First-principles data

Ge3Si5 (R3m) | LAK (remark: doubtful: it includes the strain energy of another functional's geometry) | energy of formation 0.04 eV/atom
V2HfC3 (No. 12) | SevenNet-l3i5 (machine-learned potential) | energy of formation -0.55 eV/atom